With PBEsol, we obtain for Nb5Se4 [I4/m] a ΔE_f of -0.8 eV/atom.
With PBEsol, we obtain for Hf3Ru3As2P [P-6] (+3% biaxial strain in the (11-20) plane) a calculated E_gap of 0.0 eV.
Calculations on PtNi3GeSi3 [Pm] (+3% uniaxial strain along [100]) with PBEsol yield a mean atomic volume of 13 A^3/atom.
With WC, we obtain for Ta2AgCu3 [P3m1] a density of states within about 0.2 eV of the Fermi energy of 0.640 states/eV per atom.
With GW (G0W0 from PBE), we obtain for ordered Hf0.5Ti0.5O2 [P-4m2] a calculated E_gap of 3.9 eV. In experiments on Hf0.5Ti0.5O2 (orthorhombic, Pbcn), the optical gap is 3.42 eV (film, as deposited, indirect allowed transition, XPS Hf:Ti 0.48:0.52, optical absorption).
With rev-vdW-DF2, we obtain for 2H-tungsten disulphide a density ρ of 7.627 g/cc, an avg. NN distance r_NN of 2.417 Å, a cell length a of 3.171 Å, a c-axis lattice parameter of 12.40 Å and an average S-site bond length (3 nearest neighbors) of 2.417 Å. Experimentally, it has a density of 7.5 g/cm³ (hexagonal, 298 K) and a = 3.154, c = 12.362 Å (tungstenite).
Calculations on ScIn3B2N6 [Cm] with PBEsol yield a m_h* (harmonic average over directions) of 0.318 m_e.
Calculations on ordered Ga0.6Al0.4P [Cm] (-3% uniaxial strain along [100], other dimensions held) with PBEsol yield a calculated E_gap of 1.2 eV.
With PBE, we obtain for SnGe2Si3N8 [Pm] an electron band mass of 0.36 m_e.
Calculations on TaW [Cmmm] (+2.4% biaxial strain in the (001) plane) with EAM (force field) (remark: without LO-TO splitting) yield a highest optical phonon frequency at Γ of 199 cm^-1.
Calculations on ordered In0.4Al0.6P [Imm2] (-2% biaxial strain in the (100) plane) with PBEsol (remark: doubtful) yield a static ε_r of 12.
Calculations on NbW2MoS8 [Imm2] (-3% uniaxial strain along [001]) with PBE+D3(BJ) yield an elastic strain energy of 11.32 meV per atom and a uniaxial normal stress (compression negative) of -6.881 GPa.